ωB97M(2) with measured sublimation enthalpies and rev-vdW-DF2's formation energy of the solid run on reaction Ti(N(CH3)2)3Cp(g) + 3 Al(C2H5)3(g) → Al3Ti(s) + 3 CH3NCH2(g) + 23/2 C2H4(g) + 7/2 H2(g) (remark: the same calculation in ωB97M-V missed its lab check) finished: enthalpy of reaction at 298 K = 11.32 eV
ωB97M(2) with measured sublimation enthalpies and rev-vdW-DF2's formation energy of the solid run on reaction 1/2 [RhCl(PF3)2]2(g) + SiHCl3(g) + 3/2 H2(g) → RhSi(s) + 2 PF3(g) + 4 HCl(g) (remark: the same calculation in ωB97M-V missed its lab check) finished: enthalpy of reaction at 298 K = 1.68 eV
CCSD(T) with measured sublimation enthalpies run on reaction Rh(acac)(cod)(g) + 11 O2(g) → Rh(s) + 11 CO2(g) + 2 CO(g) + 19/2 H2(g), acac: acetylacetonate, cod: 1,5-cyclooctadiene finished: enthalpy of reaction at 298 K = -44.53 eV
ωB97M(2) with measured sublimation enthalpies and rev-vdW-DF2's formation energy of the solid run on reaction Cu(acac)2(g) + 2 [AlI3]2(g) + 4 H2(g) → CuAl2(s) + 2 Al(acac)I2(g) + 8 HI(g), acac: acetylacetonate (remark: the same calculation in ωB97M-V missed its lab check) finished: enthalpy of reaction at 298 K = 3.74 eV
ωB97M-V with measured sublimation enthalpies run on reaction Mo(acac)3(g) + 9 O2(g) → Mo(s) + 9 CO2(g) + 6 CO(g) + 21/2 H2(g), acac: acetylacetonate (remark: this method missed its lab check) finished: enthalpy of reaction at 298 K = -29.85 eV
ωB97M(2) with measured sublimation enthalpies and rev-vdW-DF2's formation energy of the solid run on deposition of WSi2(s) from WCl6(g) and 5 SiH4(g), releasing 3 SiCl2(g) and 10 H2(g) (remark: the same calculation in ωB97M-V missed its lab check) finished: enthalpy of reaction at 298 K = -1.17 eV
ωB97M(2) with measured sublimation enthalpies run on reaction Ru(cymene)(chd)(g) + 5 HCHO(g) → Ru(s) + 8 C2H2(g) + 5 CO(g) + 8 H2(g), chd: 1,3-cyclohexadiene, cymene: p-cymene (remark: the same calculation in ωB97M-V missed its lab check) finished: enthalpy of reaction at 298 K = 18.68 eV
ωB97M-V with measured sublimation enthalpies and rev-vdW-DF2's formation energy of the solid run on reaction RhCp(CO)2(g) + AlI3(g) + 1/2 H2(g) → RhAl(s) + CpH(g) + 2 CO(g) + 3/2 I2(g) (remark: this method missed its lab check) finished: enthalpy of reaction at 298 K = 1.21 eV
ωB97M(2) with measured sublimation enthalpies and rev-vdW-DF2's formation energy of the solid run on reaction Co(acac)3(g) + 2/3 Si3H8(g) → CoSi2(s) + 2 CH3CCH(g) + 3 CH2CO(g) + 3 CO(g) + 37/6 H2(g), acac: acetylacetonate (remark: the same calculation in ωB97M-V missed its lab check) finished: enthalpy of reaction at 298 K = 9.67 eV
ωB97M-V with measured sublimation enthalpies and rev-vdW-DF2's formation energy of the solid run on the reaction CoCp(CO)2(g) + SiHCl3(g) + 3/2 H2(g) → CoSi(s) + CpH(g) + 2 CO(g) + 3 HCl(g) (remark: this method missed its lab check) finished: enthalpy of reaction at 298 K = 0.96 eV
ωB97M(2) with measured sublimation enthalpies and rev-vdW-DF2's formation energy of the solid run on the reaction 3 Mo(CO)6(g) + 2 SiH2I2(g) → Mo3Si(s) + SiI4(g) + 18 CO(g) + 2 H2(g) (remark: the same calculation in ωB97M-V missed its lab check) finished: enthalpy of reaction at 298 K = 7.73 eV
ωB97M-V with measured sublimation enthalpies and rev-vdW-DF2's formation energy of the solid run on deposition reaction MoO2Br2 + 3 SiH4 → MoSi2 + SiBr2 + 4 H2 + 2 H2O (solid MoSi2, all other species gaseous) (remark: this method missed its lab check) finished: enthalpy of reaction at 298 K = -2.94 eV
ωB97M(2) with measured sublimation enthalpies run on the reaction Co(CO)3(NO)(g) + 5/2 H2(g) → Co(s) + 3 CO(g) + NH3(g) + H2O(g) (remark: the same calculation in ωB97M-V missed its lab check) finished: enthalpy of reaction at 298 K = 0.34 eV
CCSD(T) with measured sublimation enthalpies and rev-vdW-DF2's formation energy of the solid run on the reaction 2 Ir(acac)(CO)2(g) + 11 AlH3(N(CH3)3)(g) → Ir2Al9(s) + 2 AlH2(acac)(g) + 11 N(CH3)3(g) + 4 CO(g) + 29/2 H2(g), acac: acetylacetonate finished: enthalpy of reaction at 298 K = -5.42 eV
ωB97M-V with measured sublimation enthalpies and rev-vdW-DF2's formation energy of the solid run on the reaction 3 Rh(CH2CHCH2)(CO)2(g) + 4/3 Si3H8(g) → Rh3Si4(s) + 3 CH3CHCH2(g) + 6 CO(g) + 23/6 H2(g) (remark: this method missed its lab check) finished: enthalpy of reaction at 298 K = -7.30 eV
ωB97M-V with measured sublimation enthalpies and rev-vdW-DF2's formation energy of the solid run on the reaction NiCp(NO)(g) + SiH2Cl2(g) → NiSi(s) + 2/3 CpH(g) + 1/3 C2H2(g) + CO(g) + 1/6 H2(g) + 1/2 N2(g) + 2 HCl(g) (remark: this method missed its lab check) finished: enthalpy of reaction at 298 K = -1.81 eV
ωB97M(2) with measured sublimation enthalpies and rev-vdW-DF2's formation energy of the solid run on reaction Ta(CH3O)5(g) + 4 [AlCl3]2(g) + 7 H2(g) → Al3Ta(s) + 5 Al(CH3O)Cl2(g) + 14 HCl(g) (remark: the same calculation in ωB97M-V missed its lab check) finished: enthalpy of reaction at 298 K = 18.17 eV
ωB97M-V with measured sublimation enthalpies and rev-vdW-DF2's formation energy of the solid run on the reaction 2 PtF6(g) + 4 SiH3Cl(g) → Pt2Si(s) + 3 SiF4(g) + 4 H2(g) + 4 HCl(g) (remark: this method missed its lab check) finished: enthalpy of reaction at 298 K = -37.81 eV
ωB97M-V with measured sublimation enthalpies run on reaction Ir(MeCp)(cod)(g) + 4/11 (CH3)3CNH2(g) → Ir(s) + 1.886 cod(g) + 4/11 HCN(g), cod: 1,5-cyclooctadiene (remark: this method missed its lab check) finished: enthalpy of reaction at 298 K = 1.06 eV
CCSD(T) with measured sublimation enthalpies and rev-vdW-DF2's formation energy of the solid run on reaction 6 Al(CH3CH(CH2)CH3)3(g) + Ru(CO)4(g) → RuAl6(s) + 9 CH3CH(CH3)CH3(g) + 9 CH3C(CH2)CH3(g) + 4 CO(g) finished: enthalpy of reaction at 298 K = -1.53 eV
ωB97M-V with measured sublimation enthalpies and rev-vdW-DF2's formation energy of the solid run on reaction Al(C2H5)3(g) + Co(CO)3(NO)(g) → CoAl(s) + 3 C2H4(g) + 3 CO(g) + 3/2 H2(g) + NO(g) (remark: this method missed its lab check) finished: enthalpy of reaction at 298 K = 1.83 eV
ωB97M(2) with measured sublimation enthalpies and rev-vdW-DF2's formation energy of the solid run on the reaction Nb(N(CH3)2)5(g) + Si2Cl6(g) + 1/2 H2(g) → NbSi2(s) + 5 HCN(g) + 5 CH4(g) + 6 HCl(g) (remark: the same calculation in ωB97M-V missed its lab check) finished: enthalpy of reaction at 298 K = 6.88 eV
CCSD(T) with measured sublimation enthalpies and rev-vdW-DF2's formation energy of the solid run on reaction 2 Ni(PF3)4(g) + SiCl4(g) + 2 H2(g) → Ni2Si(s) + 8 PF3(g) + 4 HCl(g) finished: enthalpy of reaction at 298 K = 4.96 eV
ωB97M(2) with measured sublimation enthalpies and rev-vdW-DF2's formation energy of the solid run on the reaction 3 Ir(Me-amd)(CO)2(g) + 5 SiH4(g) → Ir3Si5(s) + 3 CH3CHNCH3(g) + 3 HCN(g) + 6 CO(g) + 23/2 H2(g), Me-amd: N,N'-dimethylacetamidinate (remark: the same calculation in ωB97M-V missed its lab check) finished: enthalpy of reaction at 298 K = 2.36 eV
ωB97M-V with measured sublimation enthalpies and rev-vdW-DF2's formation energy of the solid run on reaction Ta((CH3)3CN)(N(CH3)2)3(g) + 2 SiH4(g) → TaSi2(s) + CH3C(CH2)CH3(g) + 2 CH3NCH2(g) + 2 HCN(g) + 15/2 H2(g) (remark: this method missed its lab check) finished: enthalpy of reaction at 298 K = 5.07 eV
CCSD(T) with measured sublimation enthalpies and rev-vdW-DF2's formation energy of the solid run on reaction Ni(acac)2(g) + 4 SiH2Cl2(g) → NiSi2(s) + 2 CH3C(O)CHCCH2(g) + 2 SiCl2(g) + H2(g) + 4 HCl(g) + 2 H2O(g), acac: acetylacetonate finished: enthalpy of reaction at 298 K = 7.85 eV
ωB97M(2) with measured sublimation enthalpies run on reaction NiCl2(g) → Ni(s) + Cl2(g) (remark: the same calculation in ωB97M-V missed its lab check) finished: enthalpy of reaction at 298 K = 0.96 eV
ωB97M(2) with measured sublimation enthalpies and rev-vdW-DF2's formation energy of the solid run on deposition of TiSi2(s) from TiI4(g) and 2 SiH4(g), releasing 2 H2(g) and 4 HI(g) (remark: the same calculation in ωB97M-V missed its lab check) finished: enthalpy of reaction at 298 K = 2.10 eV
ωB97M(2) with measured sublimation enthalpies and rev-vdW-DF2's formation energy of the solid run on heterogeneous reaction TiBr4(gas) + Si3H8(gas) → TiSi(solid) + 2 SiBr2(gas) + 4 H2(gas) (remark: the same calculation in ωB97M-V missed its lab check) finished: enthalpy of reaction at 298 K = 2.22 eV